| compound | space group | method | remark | result |
|---|---|---|---|---|
| BaSr4Mg4 | I4/mmm | SevenNet-l3i5 (machine-learned potential) | doubtful: it relaxed to a cell whose proportions differ from the given one's by over 8% | elastic stiffness c44 11.94 GPa; νH 0.326 |
| Cs5KSb2 | P-6m2 | SevenNet-0 (machine-learned potential) | - | elastic stiffness c44 4.12 GPa; νH 0.298; longitudinal sound velocity vl (polycrystalline) 2.139 km/s; transverse elastic wave velocity in the polycrystal 1.147 km/s; ΘD (elastic) 100.6 K |
| Ni2CuAl | P4/mmm | PET-OMat-S (machine-learned potential) | - | elastic stiffness c44 121.3 GPa; νH 0.296; longitudinal sound velocity vl (polycrystalline) 6.067 km/s; transverse elastic wave velocity in the polycrystal 3.267 km/s; ΘD (elastic) 480.9 K |
| CaPt2GaPb | P4/nmm | MACE-MPA-0 (machine-learned potential) | - | elastic stiffness c44 4.71 GPa; νH 0.453; longitudinal sound velocity vl (polycrystalline) 2.692 km/s; transverse elastic wave velocity in the polycrystal 0.790 km/s; ΘD (elastic) 96.11 K |